{"formula": "P-43m Cu3TaS4(110) on F-43m ZnS(110)", "xc": "r²SCAN+rVV10 with HSE06 band edges", "valence-band offset (Cu3TaS4 minus ZnS) [eV]": 0.875, "conduction-band offset (Cu3TaS4 minus ZnS) [eV]": 0.318}
{"formula": "Cmce P(010) on Pm-3m LaAlO3(110)", "xc": "r²SCAN+rVV10 with HSE06 band edges", "valence-band offset (P minus LaAlO3) [eV]": 2.66, "conduction-band offset (P minus LaAlO3) [eV]": -1.82}